tetragonal (P42/nmc) ZrO2 with Sn on 37.5% of the cation sites, stress-free, one quasi-random Zr20Sn12O64 cell by r2SCAN+rVV10 → mean Born effective charge on Sn atoms 4.40 e, mean Born effective charge on Zr atoms 5.33 e, mean Born effective charge on O atoms -2.49 e
SiICH3* decomposition to CH3* and SiI* over the Si-terminated (210) facet of TiSi (lattice parameters ordered b < c < a) by harmonic transition-state theory on r2SCAN+rVV10//rev-vdW-DF2 (remark: the same calculation in rev-vdW-DF2 missed its lab check on barriers) → log10(k1/s⁻¹), forward step, T = 200 °C -1.0, log10(k1/s⁻¹), forward step, T = 300 °C 1.5, log10(k1/s⁻¹), forward step, T = 400 °C 3.2, log10 of the reverse reaction rate per site in s⁻¹ at unit coverages and 300 °C 8.2